Calculated properties

With LAK, we obtain for tetragonal NiPdZn2As2 in P-4m2 (remark: doubtful: it includes the strain energy of another functional's geometry) a NiZnAs–PdZnAs mixing energy (F-43m endmembers as reference) of -14.71 meV per atom. With DFT-r2SCAN, we obtain for MnP-type NiSi in Pnma (+2% uniaxial strain parallel to [100]) a longest Ni–X distance (X = first-shell neighbor) of 2.709 Å and a strain averaged over the two transverse directions of -0.630 %. Calculations on Al7As2Sb5 in R3m with DFT-PBEsol yield a lowest zone-center optical phonon frequency (negative if imaginary) of 30.75 cm^-1. With DFT-PBEsol, we obtain for rhombohedral Bi2RuAlO6 in R-3 a bulk elastic modulus of 160 GPa. Calculations on tetragonal Ag2ICl in P4/mmm with DFT-PBEsol (remark: doubtful: the cell and its end members may not have kept one structure) yield an AgCl–AgI mixing energy (Fm-3m endmembers as reference) of 20.93 meV per atom. Calculations on WB2 in R-3m with HSE12s+SOC yield a near-Fermi-level density of states (DOS, window half-width ≈ 0.2 eV) of 0.256 states/eV per atom. With DFT-r2SCAN, we obtain for orthorhombic IrAg3 in Cmmm (using the IrRh3 cell parameters) an average nearest-neighbor distance of 2.693 Å and an average distance from the Ag site to its 12 nearest neighbors of 2.694 Å. With revTPSS, we obtain for tetragonal MgCd5Ir4Ag2 in I4/mmm (remark: doubtful: it includes the strain energy of another functional's geometry) a Mg3Ir2Ag–Cd3Ir2Ag mixing energy (P4/mmm endmembers as reference) of -8.878 meV per atom.